We ran PBEsol on rescaled r2SCAN geometries on F trapped at a vacancy of Al in Ti2AlN (P63/mmc) (F next to 3 Ti) (remark: not checked against measurements) and found that its vacancy trapping energy of interstitial fluorine neglecting zero-point energy (positive when trapping is favorable) is 1.94 eV and its F–vacancy binding energy (relative to interstitial F, positive for attraction, with r2SCAN ZPE correction) is 1.92 eV.